Computed values

fluorinated silicate glass (SiOF) containing 7 at.% F (Si$_{36}$F$_{8}$O$_{68}$ cell), reaction Si-F + HBr → Si-Br + HF of one molecule with one Si-F bond, at one 1.58 Å Si–F bond selected for a low product energy, attacked Si coordinated by 1 F and 3 O, leaving F by 1 Si
functional: PBE0-D3(BJ) on r2SCAN+rVV10 geometries
remark: the same calculation in r2SCAN+rVV10 missed its lab check on reaction energies; the glass is a bond-switching model
reaction energy ΔE (from the isolated molecule and bare glass, byproduct released as gas, negative if favorable): 0.33 eV

a-HfO$_{2}$ with a surface OH coverage of 6.7 per nm², reaction O-H* + HfCp(NMe2)3 → O-Hf(C5H5)(NMe2)2* + HNMe2 (HfCp(NMe2)3 = (cyclopentadienyl)tris(dimethylamido)hafnium) at a full inhibitor layer of iodoethane (bound by EtI → C2H5* + I*; 1.7 per nm²), 1.19 nm² surface unit cell
functional: rev-vdW-DF2//r2SCAN+rVV10
remark: not checked against measurements; a spectator ligand has slipped on or left its metal; one patch of a glass that a learned potential made
ΔE$_{rxn}$ (separated reactants → adsorbed products): -0.87 eV

gas-phase ion-pair formation e⁻ + Si(CH2tBu)F3 → SiF3⁻ + CH2tBu⁺ (rearranged) + e⁻
functional: B2GP-PLYP-D3(BJ)//ωB97X-D3(BJ)
remark: not checked against measurements
thermochemical onset at 0 K: 8.30 eV

sulfur substituted for silicon at the (110) twin boundary in MnP-structured NiSi, 1.47 solute atoms/nm²
functional: LAK + Landauer transport
remark: the same calculation in r2SCAN missed its lab check on pure metals' clean boundaries; may not be converged
segregation-induced change in GB specific resistance: 0.21 fΩ m²
areal resistance: 1.40 fΩ m²
mean reflection coefficient for electrons: 45.6 %
area-normalized Landauer conductance: 0.3257 ×10¹⁵ S/m²

the reaction HCl* → Cl* + H* on Si-terminated tetragonal MoSi2(112) precovered with 14.5 O per nm², 1.24 nm² cell
functional: harmonic transition-state theory on rev-vdW-DF2
remark: this method missed its lab check on clean surfaces' barriers; the layer has a lower arrangement that the search missed; the surface itself rearranges; the layer rearranges into a higher form than its reference, and a lower one may exist; may include a further rebuilding of the surface
decadic logarithm of the reactive sticking coefficient at 300 °C in the absence of blocking by the layer: -5.2

amorphous In-Zn-O with In:Zn = 1:2, In atom (bonded to 4 O; to 5 O without the defect; 2.40 Å from the defect) at an O vacancy (charge +2; the missing O was bonded to 3 In and 2 Zn; nearest metals Zn at 2.2 Å, In at 2.4 Å, In at 2.4 Å, Zn at 2.4 Å and In at 2.6 Å)
functional: r²SCAN
remark: such values missed their lab check, which had only other elements; a learned potential made the glass; the sign means little, as η is near 1
¹¹⁵In quadrupolar coupling constant C_Q: 179 MHz
electric-field-gradient (EFG) asymmetry η: 0.99

InGaZnO$_{4}$ with an amorphous structure, Ga atom (bonded to 4 O; 2.93 Å from the defect) at interstitial H (charge +1; as a hydroxyl; nearest metals Ga at 2.4 Å, Zn at 2.5 Å, Zn at 2.7 Å, Zn at 2.8 Å and Ga at 2.9 Å)
functional: r²SCAN
remark: such values missed their lab check; a learned potential made the glass; includes a lasting rearrangement of the glass; the sign means little, as η is near 1
⁷¹Ga C_Q: -11.3 MHz
electric-field-gradient (EFG) asymmetry η: 0.97

O(2×2)/Ru(0001) surface with hcp-site O at 1/4 ML coverage, intact adsorbed ZrCl4, coverage = 0.99/nm2
functional: r2SCAN on r2SCAN+rVV10 geometries
surface work function in the presence of the adsorbate: 5.44 eV

C dangling bond (backed by three Si, a C adatom over a second-layer C) with N in place of the C near the interface of SiO2 on the polar faces of 4H-SiC, 0.4 Å into the amorphous SiO$_{2}$ from interface 1, the Si face (0001) of 4H-SiC against SiO$_{2}$
functional: HISS
remark: one site in one model; one charge is only metastable; includes a wider rearrangement of the stack; the same calculation in HSE06 missed its lab check
trap energy E$_{T}$ − E$_{V}$ for the -1/-2 transition, with E$_{V}$ of 4H-SiC: 3.73 eV

parallel bilayer of H-MoTe2 midway between AbA BcB and AbA CaC stacking, biaxially strained by -4%, stacking written from the bottom layer up, anion sites capitalized
functional: RPA@PBEsol on r2SCAN+rVV10 geometries
remark: not checked against measurements; sensitive to the layer spacing, which this method didn't relax
stacking energy relative to AbA BcB: 15.75 meV per unit cell

the gas-phase dissociation InMe(OSiH3) → In(OSiH3) + CH3
functional: CCSD(T)//ωB97X-D3(BJ)
remark: not checked against measurements
bond cleavage energy at 0 K: 0.48 eV

aqueous cleavage of the Si-O bond of Si(CH3)-O at a corner of the cage Si4O6, whose other corners bear H (a cluster model of a low-k organosilicate) by water (helped by H3PO4), microsolvated by 3 additional H2O, c(etchant) = 1 mol/L, direct path without an adduct
functional: LC-ωPBE-D3(BJ)/SMD//B3LYP-D4
remark: this method missed its lab check; the change with temperature is unreliable
log10 of the reaction rate per bond in 1/s from the Eyring equation at 80 °C with 1 M etchant: 0.5
log10 of the reaction rate per bond in 1/s from the Eyring equation at 160 °C with 1 M etchant: 0.8

solid Mn(C14H23)2 (C14H23 has SMILES CC(C)c1cc(C(C)C)c(C(C)C)[cH-]1), crystalline molecular solid, P$\bar{1}$ symmetry, primitive-cell Z = 1
functional: rev-vdW-DF2
calculated density: 1.210 g/cm^3

fluorinated alpha-Al$_{2}$O$_{3}$(0001), 15.3 F/nm², reaction Al(OH)2* + F* → Al vacancy + AlF(OH)2(g) at a top Al atom (originally bonded to 3 O and 3 F), surface unit cell of 1.37 nm²
functional: rev-vdW-DF2//r2SCAN+rVV10
remark: not checked against measurements
energy cost of releasing the etch product from the surface into the gas phase: 4.36 eV

substitutional Mo at the Ta site 1.3 Å below the Al-terminated Al$_{3}$Ta(110) surface
functional: BEEF-vdW on rescaled rev-vdW-DF2 geometries
remark: the same calculation in rev-vdW-DF2 missed its lab check on pure metals
formation energy of substitutional Mo on the Ta site (referenced to the elemental solids): 0.10 eV
seg. energy (ref. like site at depth 4.0 Å, negative favors this site): 0.15 eV

dissociative electron attachment to gas-phase RuF2(CO)4 yielding RuF(CO)4⁻ + F
functional: ωB97M-V//ωB97X-D3(BJ)
remark: not checked against measurements; far from the other functionals
thermochemical onset at 0 K: 1.50 eV

amorphous SiO2 with 4.1 OH per nm², reaction C11H19O2* + H2O → Hthd + OH* at a full inhibitor layer of 2,2,6,6-tetramethyl-3,5-heptanedione (enol) (bound by Hthd + OH* → C11H19O2* + H2O; 1.4 per nm²), 1.45 nm² cell
functional: r2SCAN+rVV10
remark: this method missed its lab check on layers' densities and losses; one patch of a glass that a learned potential made; the reference surface relaxed to a lower form; the slab has a lower form
activation energy from the adsorbed state: 1.23 eV
apparent barrier (transition state vs. separated reactants): 0.72 eV
ΔE$_{rxn}$ (separated reactants → adsorbed products): -0.35 eV
overall energy change of reaction from isolated reactants to isolated products: 0.34 eV
byproduct desorption energy, E$_{des}$: 0.69 eV

Nb at a Σ = 5 (001) twist boundary in bcc Mo, one solute per 0.99 nm² of boundary area
functional: r²SCAN
remark: not checked against measurements
ΔE$_{seg}$,FS from substitutional bulk Mo, solute in as-cleaved position, negative if bound: -0.13 eV

aqueous cleavage of the Ge-O bond of GeH3-OH by H2O2 (keeping its O-O bond), associative pathway, 3 additional explicit waters, etchant concentration 1 mol/L
functional: r2SCAN-D4/SMD//B3LYP-D4
remark: this method missed its lab check; the change with temperature is unreliable
log10 of the reaction rate per bond in 1/s from the Eyring equation at 80 °C with 1 M etchant: 1.3

splitting of CHCC* into co-products CH* and C2* on the (111) face of nickel
functional: RPBE//rev-vdW-DF2
remark: not checked against measurements
reaction energy with each species adsorbed separately: 0.25 eV

wurtzite BeO (P63mc), Zn on Be's site, neutral, 1e20 defects/cm³
functional: PBEsol (partly with r2SCAN force constants) + T-matrix and Boltzmann transport
remark: the same calculation in r2SCAN missed its lab check
average defect scattering rate of 3 THz phonons from mass contrast alone: 3.5 ns⁻¹
average defect scattering rate of 4 THz phonons from mass contrast alone: 20 ns⁻¹
average defect scattering rate of 6 THz phonons from mass contrast alone: 340 ns⁻¹
average defect scattering rate of 8 THz phonons from mass contrast alone: 100 ns⁻¹
average defect scattering rate of 12 THz phonons from mass contrast alone: 57 ns⁻¹
average defect scattering rate of 16 THz phonons from mass contrast alone: 75 ns⁻¹

gas-phase reaction [WOF4]2 → 2 WOF4
functional: ωB97M-V//PBE0-D3(BJ)
remark: not checked against measurements
ΔH$_{diss}$(298 K): 62.0 kJ/mol
Gibbs free energy of reaction at 298 K and 1 bar: 11 kJ/mol
Gibbs free energy of reaction at 500 K and 1 bar: -26 kJ/mol
Gibbs free energy of reaction at 700 K and 1 bar: -62 kJ/mol

I4/mmm Pt2Si(112) with one adsorbed F atom per cell, periodic surface cell of 137 Å²
functional: PBEsol + spin-orbit coupling + Boltzmann transport
remark: the same calculation in r2SCAN missed its lab check on pure metals
1 - p (0 for a specular surface): 0.820
Δρ·d per surface, thick-film limit, averaged over current directions: 25.53 μΩ cm nm
one surface's contribution to (ρ − ρ$_{0}$)d in a thick film with current along [11$\bar{1}$]: 21.96 μΩ cm nm
one surface's contribution to (ρ − ρ$_{0}$)d in a thick film with current along [1$\bar{1}$0]: 29.11 μΩ cm nm
effective diffuse-scattering area per defect: 0.9 Å²
resistivity-thickness product increment from surface defects, per unit areal density (1 nm⁻²), referenced to the clean surface: 0.28 μΩ cm nm

unsupported 6-cation-layer slab model of the (11$\bar{2}$0) surface of α-Ga$_{2}$O$_{3}$ (corundum, R$\bar{3}$c), indexed with a = 5.0 Å, b = 5.0 Å, c = 13.4 Å, coverage of 2 HF per 39 Å² on each surface
functional: r2SCAN+rVV10
remark: not checked against measurements
CN_eff (cation layer 1 from the surface, two-face average): 5.2
CN_eff (cation layer 2 from the surface, two-face average): 5.6
CN_eff (cation layer 3 from the surface, two-face average): 5.7